Simulation summary

According to DFT-r2SCAN, beta-FeB (Pnma) (at 600 K) (remark: metallic, and in good metals electrons carry most of the heat; the lattice part leaves out scattering by electrons, so may be too high) has an intragranular κ_lat along the a axis (grain size 100 nm) of 9.5 W/(m·K), a b-axis lattice thermal conductivity of a single 100 nm grain of 14 W/(m·K) and a c-axis κph within one 100 nm crystallite of 11 W/(m·K). According to DFT-r2SCAN, GaPt2Zr2Sb (I-42d) (at 300 K) has an intragranular κ_lat along the a axis (grain size 100 nm) of 6.8 W/(m·K), a b-axis lattice thermal conductivity of a single 100 nm grain of 6.8 W/(m·K) and a c-axis κph within one 100 nm crystallite of 6.3 W/(m·K). According to DFT-r2SCAN, Mg3BaGeN4 (Cm) (at 600 K) has an intragranular κ_lat along the a axis (grain size 100 nm) of 2.1 W/(m·K), a b-axis lattice thermal conductivity of a single 100 nm grain of 4.0 W/(m·K) and a c-axis κph within one 100 nm crystallite of 2.1 W/(m·K). According to DFT-r2SCAN, RuZnMg2O6 (R3) (at 300 K) has an intragranular κ_lat along the a axis (grain size 100 nm) of 2.4 W/(m·K), a b-axis lattice thermal conductivity of a single 100 nm grain of 2.4 W/(m·K) and a c-axis κph within one 100 nm crystallite of 2.2 W/(m·K).